Within r²SCAN, Ti₂AlN (titanium aluminum nitride) [P6₃/mmc, no. 194] (MAX phase, shear system (0001)[21̄1̄0], all other stress components held at zero) is found to have a distance between the Ti-Al neighbours that the load stretches most (at 14% shear strain) of 3.131 Å, a distance between the Ti-Al neighbours that the load stretches most (at 15.4% shear strain) of 3.176 Å, a distance between the Ti-Al neighbours that the load stretches most (at 17.5% shear strain) of 3.248 Å and a distance between the Ti-Al neighbours that the load stretches most (at 21% shear strain) of 3.410 Å.